{"compound": "monoclinic S3 Se1 Sn2", "space_group": "C2/m, No. 12", "method": "r2SCAN+D3(BJ)", "remark": "doubtful", "mean electron mass [m_e]": 0.47}
{"compound": "orthorhombic Al4 Nb3 O16 Ta1", "space_group": "Immm, No. 71", "method": "r2SCAN", "mean electron mass [m_e]": 0.95}
{"compound": "tetragonal Hf1 O6 Sn1 Sr2", "space_group": "I4/m, No. 87", "method": "r2SCAN", "mean electron mass [m_e]": 0.39}
{"compound": "monoclinic As3 Ca2 Mg4 N1", "space_group": "Cm, No. 8", "method": "PBE", "mean electron mass [m_e]": 0.16}
{"compound": "LiBaH3", "space_group": "Pm-3m", "method": "LDA", "mean electron mass [m_e]": 0.37}
{"compound": "molybdenum trioxide-II", "space_group": "P2_1/m, No. 11", "method": "rev-vdW-DF2", "mean electron mass [m_e]": 0.99}
{"compound": "α-germanium monosulfide", "system": "2D sheet, thickness of 2 layers", "method": "rSCAN", "remark": "doubtful", "mean electron mass [m_e]": 1.23}
{"compound": "tetragonal La1 Na1 O6 Sn2", "space_group": "I-42m, No. 121", "method": "PBEsol", "mean electron mass [m_e]": 0.31}
{"compound": "orthorhombic Ba1 Hf2 O6 Sr1", "space_group": "Cmcm, No. 63", "method": "r2SCAN", "mean electron mass [m_e]": 0.54}
{"compound": "K2AgBi", "space_group": "Cmcm", "method": "r2SCAN", "mean electron mass [m_e]": 0.19}
{"compound": "triclinic Ag4 O1 S7 Si2 Zn2", "space_group": "P1, No. 1", "method": "PBEsol", "mean electron mass [m_e]": 0.21}
{"compound": "Cs2Se3", "space_group": "Cmc21", "method": "revPBE", "mean electron mass [m_e]": 0.56}
{"compound": "orthorhombic Cd4 Te5 Zn1", "space_group": "Imm2, No. 44", "method": "PBE", "mean electron mass [m_e]": 0.06}
{"compound": "GaAl4As4P", "space_group": "I-4", "method": "PBE", "remark": "doubtful", "mean electron mass [m_e]": 0.33}
{"compound": "tetragonal O2 Pt1 Zn1", "space_group": "P4/nmm, No. 129", "system": "2D sheet, thickness of 3 layers", "method": "LAK", "remark": "doubtful: the result may have an error that comes from the set-up or the analysis", "mean electron mass [m_e]": 0.20}
{"compound": "Mg4CdO5", "space_group": "Immm", "method": "PBEsol", "mean electron mass [m_e]": 0.30}
{"compound": "orthorhombic Ge1 Li1 O5 Ta1", "space_group": "Pnma, No. 62", "method": "PBE", "remark": "doubtful", "mean electron mass [m_e]": 1.61}
{"compound": "Hf3S4Se2", "space_group": "C2/m", "system": "sheet, 2 layers", "method": "PBE+D3(BJ)", "remark": "doubtful", "mean electron mass [m_e]": 0.40}
{"compound": "monoclinic Mg1 O12 Si4 Zn3", "space_group": "C2, No. 5", "method": "PBEsol", "mean electron mass [m_e]": 0.47}
{"compound": "orthorhombic Al2 B2 N1 P3", "space_group": "Fmm2, No. 42", "method": "r2SCAN+D3(BJ)", "mean electron mass [m_e]": 0.36}
{"compound": "rhombohedral Bi1 Sb1 Se1 Te2", "space_group": "R3m, No. 160", "system": "2D sheet, layer count 1", "method": "PBE+D3(BJ)", "mean electron mass [m_e]": 0.10}
{"compound": "Sb2Se3", "space_group": "Pnma", "system": "sheet, 1 layer", "method": "LDA", "mean electron mass [m_e]": 0.14}
{"compound": "HfSnGeSi3N8", "space_group": "Pm", "method": "PBEsol", "mean electron mass [m_e]": 0.35}
{"compound": "rhombohedral Al2 As1 P1", "space_group": "R3m, No. 160", "method": "LDA", "mean electron mass [m_e]": 0.31}